First-principles data

Task: estimate the DFT-r2SCAN result for ScTi4N5 (space group Immm).
Answer: spread of the superconducting gap over the Fermi surface in r2SCAN, with any correction for spin-orbit coupling 52 %, London penetration depth without defects in r2SCAN, with any correction for spin-orbit coupling 42 nm, coherence length without defects in r2SCAN, with any correction for spin-orbit coupling 59 nm, product of λ and the phonons' mean square energy in r2SCAN, with any correction for spin-orbit coupling 1154 meV² and logarithmic mean energy of the phonons that couple in r2SCAN, with any correction for spin-orbit coupling 32.6 meV

Q: What does DFT-r2SCAN give for AlGeO2 (space group R-3m)?
A: The spread of the superconducting gap over the Fermi surface in r2SCAN, with any correction for spin-orbit coupling is 68 %, the London penetration depth without defects in r2SCAN, with any correction for spin-orbit coupling is 37 nm, the coherence length without defects in r2SCAN, with any correction for spin-orbit coupling is 328 nm, the product of λ and the phonons' mean square energy in r2SCAN, with any correction for spin-orbit coupling is 359 meV² and the logarithmic mean energy of the phonons that couple in r2SCAN, with any correction for spin-orbit coupling is 14.9 meV.

Q: What does DFT-r2SCAN give for Mo2C (space group Pbcn)?
A: The spread of the superconducting gap over the Fermi surface in r2SCAN, with any correction for spin-orbit coupling is 29 %, the London penetration depth without defects in r2SCAN, with any correction for spin-orbit coupling is 55 nm, the coherence length without defects in r2SCAN, with any correction for spin-orbit coupling is 56 nm, the product of λ and the phonons' mean square energy in r2SCAN, with any correction for spin-orbit coupling is 765 meV² and the logarithmic mean energy of the phonons that couple in r2SCAN, with any correction for spin-orbit coupling is 23.3 meV.

Task: estimate the DFT-r2SCAN result for Zr3AlC4 (space group Pm-3m).
Answer: spread of the superconducting gap over the Fermi surface in r2SCAN, with any correction for spin-orbit coupling 56 %, London penetration depth without defects in r2SCAN, with any correction for spin-orbit coupling 54 nm, coherence length without defects in r2SCAN, with any correction for spin-orbit coupling 155 nm, product of λ and the phonons' mean square energy in r2SCAN, with any correction for spin-orbit coupling 801 meV², logarithmic mean energy of the phonons that couple in r2SCAN, with any correction for spin-orbit coupling 28.4 meV and thermodynamic critical field at 0 K 31 mT

Q: What does DFT-r2SCAN give for LiSc3S4 (space group Cmmm)?
A: The spread of the superconducting gap over the Fermi surface in r2SCAN, with any correction for spin-orbit coupling is 173 %, the London penetration depth without defects in r2SCAN, with any correction for spin-orbit coupling is 54 nm, the coherence length without defects in r2SCAN, with any correction for spin-orbit coupling is 1236 nm, the product of λ and the phonons' mean square energy in r2SCAN, with any correction for spin-orbit coupling is 245 meV² and the logarithmic mean energy of the phonons that couple is 21.8 meV.

Q: What does DFT-r2SCAN give for AlB2-type NbB2 (space group P6/mmm)?
A: The spread of the superconducting gap over the Fermi surface in r2SCAN, with any correction for spin-orbit coupling is 50 %, the London penetration depth without defects in r2SCAN, with any correction for spin-orbit coupling is 31 nm, the coherence length without defects in r2SCAN, with any correction for spin-orbit coupling is 53 nm, the product of λ and the phonons' mean square energy in r2SCAN, with any correction for spin-orbit coupling is 1533 meV² and the logarithmic mean energy of the phonons that couple in r2SCAN, with any correction for spin-orbit coupling is 30.1 meV.

Task: estimate the DFT-r2SCAN result for Zr6CO2 (space group P-31m).
Answer: spread of the superconducting gap over the Fermi surface in r2SCAN, with any correction for spin-orbit coupling 21 %, London penetration depth without defects in r2SCAN, with any correction for spin-orbit coupling 98 nm, coherence length without defects in r2SCAN, with any correction for spin-orbit coupling 12 nm, product of λ and the phonons' mean square energy in r2SCAN, with any correction for spin-orbit coupling 675 meV² and logarithmic mean energy of the phonons that couple 19.8 meV

Q: What does DFT-r2SCAN give for In3Se2S2 (space group C2/m)?
A: The spread of the superconducting gap over the Fermi surface in r2SCAN, with any correction for spin-orbit coupling is 52 %, the London penetration depth without defects in r2SCAN, with any correction for spin-orbit coupling is 75 nm, the coherence length without defects in r2SCAN, with any correction for spin-orbit coupling is 221 nm, the product of λ and the phonons' mean square energy is 149.5 meV² and the logarithmic mean energy of the phonons that couple in r2SCAN, with any correction for spin-orbit coupling is 11.9 meV.

Q: What does DFT-r2SCAN give for La4Rh3Si (space group Pmm2)?
A: The spread of the superconducting gap over the Fermi surface in r2SCAN, with any correction for spin-orbit coupling is 38 %, the London penetration depth without defects in r2SCAN, with any correction for spin-orbit coupling is 89 nm, the coherence length without defects in r2SCAN, with any correction for spin-orbit coupling is 215 nm, the product of λ and the phonons' mean square energy in r2SCAN, with any correction for spin-orbit coupling is 83 meV² and the logarithmic mean energy of the phonons that couple in r2SCAN, with any correction for spin-orbit coupling is 6.9 meV.

Task: estimate the DFT-r2SCAN result for A15 Mo3Ge.
Answer: spread of the superconducting gap over the Fermi surface in r2SCAN, with any correction for spin-orbit coupling 37 %, London penetration depth without defects in r2SCAN, with any correction for spin-orbit coupling 41 nm, coherence length without defects in r2SCAN, with any correction for spin-orbit coupling 480 nm, product of λ and the phonons' mean square energy 273 meV² and logarithmic mean energy of the phonons that couple in r2SCAN, with any correction for spin-orbit coupling 22.7 meV

Q: What does DFT-r2SCAN give for Sc4Pd3Cu (space group P4/mmm)?
A: The spread of the superconducting gap over the Fermi surface in r2SCAN, with any correction for spin-orbit coupling is 375 %, the London penetration depth without defects in r2SCAN, with any correction for spin-orbit coupling is 43 nm, the coherence length without defects in r2SCAN, with any correction for spin-orbit coupling is 4900 nm, the product of λ and the phonons' mean square energy in r2SCAN, with any correction for spin-orbit coupling is 84 meV², the logarithmic mean energy of the phonons that couple in r2SCAN, with any correction for spin-orbit coupling is 10.2 meV and the depairing current density without defects is 1.1 MA/cm².

Task: estimate the DFT-r2SCAN result for Nb5Ge (space group Cmmm).
Answer: spread of the superconducting gap over the Fermi surface in r2SCAN, with any correction for spin-orbit coupling 43 %, London penetration depth without defects in r2SCAN, with any correction for spin-orbit coupling 66 nm, coherence length without defects in r2SCAN, with any correction for spin-orbit coupling 151 nm, product of λ and the phonons' mean square energy in r2SCAN, with any correction for spin-orbit coupling 202 meV² and logarithmic mean energy of the phonons that couple in r2SCAN, with any correction for spin-orbit coupling 16.3 meV

Task: estimate the DFT-r2SCAN result for YIn7 (space group Fm-3m).
Answer: spread of the superconducting gap over the Fermi surface in r2SCAN, with any correction for spin-orbit coupling 23 %, London penetration depth without defects in r2SCAN, with any correction for spin-orbit coupling 42 nm, coherence length without defects in r2SCAN, with any correction for spin-orbit coupling 218 nm, product of λ and the phonons' mean square energy 64.7 meV² and logarithmic mean energy of the phonons that couple in r2SCAN, with any correction for spin-orbit coupling 6.3 meV

Q: What does DFT-r2SCAN give for body-centered tetragonal In?
A: The spread of the superconducting gap over the Fermi surface in r2SCAN, with any correction for spin-orbit coupling is 36 %, the London penetration depth without defects in r2SCAN, with any correction for spin-orbit coupling is 27 nm, the coherence length without defects in r2SCAN, with any correction for spin-orbit coupling is 230 nm, the product of λ and the phonons' mean square energy in r2SCAN, with any correction for spin-orbit coupling is 52 meV² and the logarithmic mean energy of the phonons that couple is 5.0 meV.

Task: estimate the DFT-r2SCAN result for CuNb2CS2 (space group P3m1).
Answer: spread of the superconducting gap over the Fermi surface in r2SCAN, with any correction for spin-orbit coupling 21 %, London penetration depth without defects in r2SCAN, with any correction for spin-orbit coupling 66 nm, coherence length without defects in r2SCAN, with any correction for spin-orbit coupling 131 nm, product of λ and the phonons' mean square energy 420 meV² and logarithmic mean energy of the phonons that couple in r2SCAN, with any correction for spin-orbit coupling 18.4 meV

Task: estimate the DFT-r2SCAN result for ZrNb3C4 (space group R-3m).
Answer: spread of the superconducting gap over the Fermi surface in r2SCAN, with any correction for spin-orbit coupling 31 %, London penetration depth without defects in r2SCAN, with any correction for spin-orbit coupling 49 nm, coherence length without defects in r2SCAN, with any correction for spin-orbit coupling 32 nm, product of λ and the phonons' mean square energy in r2SCAN, with any correction for spin-orbit coupling 1369 meV² and logarithmic mean energy of the phonons that couple 26.5 meV